DFT results

Within ωB97M-V//r2SCAN+rVV10 with a CCSD(T) cluster correction, the etch step (*Si)SiF3 + HCl(g) → *SiH + SiClF3(g) (HCl breaking the last Si-Si back bond; once the site has reacted with 2 HF) on Si(111), with one H on each top Si atom (1.15 nm² cell) (remark: r2SCAN+rVV10 missed its lab check on barriers; a higher saddle may lie on the way; other bonds change too) is found to have an activation barrier (from the adsorbed state) of 2.04 eV, a transition-state energy (relative to the separated reactants) of 1.85 eV and a reverse barrier (from the adsorbed products) of 2.51 eV.

Within a mean-field microkinetic model on rev-vdW-DF2 (worse than guessing on published processes), thermal ALD of Rh on Rh(111) from Rh(CH2CHCH2)3, then O2, then NH3 (doses: 10 Pa for 2 s then 100 Pa for 10 s then 100 Pa for 10 s, with 5 s purges) (remark: this model missed its lab check; the model has no sink for the precursor's carbon, so any that stays limits growth; self-limited growth) is found to have a net Rh growth per cycle (200 °C) of 1.5 atoms/nm², a net Rh growth per cycle (300 °C) of 1.6 atoms/nm² and a net Rh growth per cycle (400 °C) of 1.5 atoms/nm².

MoCl5 adsorbed on a full inhibitor layer of acetylacetone (enol) (bound by Hacac + OH* → C5H7O2* + H2O; 2.0 per nm²) on a-TiO<sub>2</sub> slab with 4.1 surface OH per nm² (1.46 nm² supercell) was studied in transition-state theory on optB88-vdW//r2SCAN+rVV10 (remark: not checked against measurements; one patch of a glass that a learned potential made; with estimated vibrations), where its Arrhenius activation energy of molecular desorption (400 °C) equals 0.95 eV, its log10 of the rate constant of molecular desorption in s⁻¹ (250 °C) equals 7.4, its log10 of the rate constant of molecular desorption in s⁻¹ (400 °C) equals 9.4 and its log10 of the rate constant of molecular desorption in s⁻¹ (550 °C) equals 10.7.

a regular Si-O bond near the interface of SiO2 on the polar faces of 4H-SiC (0.1 Å into the amorphous SiO2 from interface 1, the Si face, (0001), of 4H-SiC against SiO2, total charge 0, reaction: Si-O + H2 → Si-H + H-O) was studied in r2SCAN + transition-state theory with a kT/h prefactor (remark: one path at one site in one model; not checked against measurements), where its log10 of the zero-point-corrected reverse rate per second (at 125 °C) equals 4.8 and its log10 of the zero-point-corrected reverse rate per second (at 400 °C) equals 8.3.

Within r2SCAN+rVV10, the reaction Ru(chd)(CO)3 → Ru(chd)(CO)2* + CO* (Ru(chd)(CO)3 = tricarbonyl(1,3-cyclohexadiene)ruthenium) at a full inhibitor layer of acetylacetone (enol) (bound by Hacac → C5H7O2* + ½ H2; 3.4 per nm²) on bare TiN(100) (1.78 nm² cell) (remark: not checked against measurements; from a constrained structure, not a true saddle; its electronic state is in doubt) is found to have an activation barrier (from the adsorbed state) of 3.19 eV.

A Zr-on-Si substitution (Zr<sub>Si</sub>) in β-Si<sub>3</sub>N<sub>4</sub> (most stable configuration of each charge state) was studied in DD-r2SCAN (remark: the supercell may bias an open shell's anisotropy; not checked against measurements), where its slope of the formation energy with tensile biaxial strain in the (001) plane (charge -1, Fermi level at the valence band top) equals -292 meV/%, its slope of the formation energy with tensile strain under uniaxial stress along [100] (charge -1, Fermi level at the valence band top, minimum over orientations) equals -172 meV/% and its slope of the formation energy with tensile strain under uniaxial stress along [100] (charge -1, Fermi level at the valence band top, maximum over orientations) equals -33 meV/%.

F on O's site in amorphous In-Ga oxide (In:Ga = 1:1) (at an O site originally bonded to Ga at 1.82 Å, Ga at 2.01 Å, In at 2.16 Å, In at 2.20 Å, Fermi level at the conduction band minimum, against ½F2 and ½O2) was studied in HSE06 (relaxed in HSE06) (remark: a learned potential made the glass; not checked against measurements; one site in one model), where its formation energy (charge +1) equals -0.86 eV and its formation energy (charge -1) equals 1.08 eV.

the nonpolar orthorhombic Pbcn polymorph of HfO<sub>2</sub> in which Y occupies 3.12% and Sc occupies 3.12% of the metal sites while vacancies on 1.56% of the O sites maintain electroneutrality (zero pressure, one Hf<sub>30</sub>YScO<sub>63</sub> SQS) was studied in HSE06 on r2SCAN+rVV10 geometries (remark: not checked against measurements), where its energy relative to the polar Pca21 phase equals 22.0 meV per formula unit.